Simulation summary

ThZr2(11-22) surface [P6/mmm, #191] by DFT-r2SCAN → surface formation energy 1.52 J/m²
Hf3O3N2(010) surface [Cmcm, #63] by DFT-r2SCAN → surface formation energy 1.29 J/m²
K2HgTe(331) surface [Fm-3m, #225] by r2SCAN+rVV10 → surface formation energy 0.33 J/m²
Rb2Bi6O3S6Cl2(001) surface [P-1, #2] by r2SCAN+rVV10 → surface formation energy 0.15 J/m²
ordered Hf0.5Zr0.5O2(114) surface [I41/a, #88] by DFT-r2SCAN → surface formation energy 1.27 J/m²
Cs8(NO2)(N3)7 [Pc], (11-1) surface by DFT-r2SCAN → surface formation energy 0.15 J/m²
Pt2MnAl [I4/mmm], (114) surface by DFT-r2SCAN → surface formation energy 1.76 J/m²
CdZn2O3(010) surface [Cmc21, #36] by DFT-r2SCAN → surface formation energy 1.02 J/m²
TiNbCoNiSi2(130) surface [Pmc21, #26], spin-restricted by DFT-r2SCAN → surface formation energy 2.66 J/m²
VO2F [P212121], (110) surface by r2SCAN+rVV10 → surface formation energy 0.44 J/m²
Ca3Ag2Al7 [R-3m], (01-15) surface by DFT-r2SCAN → surface formation energy 1.06 J/m²
wurtzite gallium antimonide(21-30) surface [P63mc, #186] by r2SCAN+rVV10 → surface formation energy 0.62 J/m²
ScTcC2(01-12) surface [R3m, #160] by DFT-r2SCAN → surface formation energy 2.37 J/m²
Fe3Ni4Al8(211) surface [Pm-3m, #221] by DFT-r2SCAN → surface formation energy 2.18 J/m²
lutetium oxyfluoride (LuOF) [P4/nmm, #129], (201) surface by DFT-r2SCAN → surface formation energy 1.00 J/m²
Hf2Ta4Rh5Ir2Sb7(110) surface [P1, #1] by DFT-r2SCAN (remark: may be polar) → surface formation energy 1.84 J/m²